DFT (r2SCAN) gives the P6₃mc phase of AlN with 1.39% of its nitrogen atoms replaced by oxygen (6.7×10²⁰ cm⁻³) (periodic neutral impurities, r2SCAN lattice of the undoped host, spin-orbit coupling neglected) (remark: not checked against measurements) a Fermi level relative to the conduction band minimum in the rigid-band model of the undoped host with the same number of electrons of 0.737 eV and a rigid-band density of states at the Fermi level of the undoped host at the same electron concentration of 2.3e+21 per eV per cm³. LAK on r²SCAN geometries gives ZnTe (F-43m) with a substitutional aluminum concentration of 1.1×10²¹ cm⁻³ (6.25% of the zinc sublattice) (without spin-orbit coupling, r2SCAN+rVV10 cell size and shape kept as before doping, periodically spaced neutral dopants) (remark: not checked against measurements; the sampled k-points may miss some valleys) an E_F − E_C (undoped host with the same number of electrons in jellium) of 0.570 eV.